First-principles data

We ran DFT (PBE) on CeNi2Si2 (space group I4/mmm, tetragonal) and found that its formation enthalpy is -0.81 eV/atom.

When NaCaTiF6 (space group P-31c, trigonal) is calculated with r2SCAN meta-GGA, the formation enthalpy is -3.66 eV/atom.

We ran r2SCAN meta-GGA on LiO3 (space group Cmcm, orthorhombic) and found that its formation enthalpy is -0.62 eV/atom.

We ran r2SCAN meta-GGA on Fe3Sc2Ga3Se12 (space group P63, hexagonal) and found that its formation enthalpy is -0.83 eV/atom.

When cubic antiperovskite Sr3BiN is calculated with r2SCAN meta-GGA, the formation enthalpy is -1.07 eV/atom.

We ran DFT (PBE) on RbICl (space group C2/m, monoclinic) and found that its formation enthalpy is -1.29 eV/atom.

When Hf2TcIr (space group Fm-3m, cubic) is calculated with r2SCAN meta-GGA, the formation enthalpy is -0.93 eV/atom.

We ran r2SCAN meta-GGA on EuRhGa2 (space group Cmcm, orthorhombic) and found that its formation enthalpy is -0.71 eV/atom.

We ran r2SCAN+U on Cs2Mn2O3(SeO3)2 (space group R3m, rhombohedral) and found that its formation enthalpy is -1.52 eV/atom.

We ran r2SCAN+U on NaLaMn2O6 (space group R32, rhombohedral) and found that its formation enthalpy is -2.40 eV/atom.

We ran r2SCAN meta-GGA on VCoNi (space group Imm2, orthorhombic) and found that its formation enthalpy is -0.08 eV/atom.

We ran r2SCAN+rVV10 on HgBrCl (space group P212121) and found that its formation enthalpy is -0.68 eV/atom.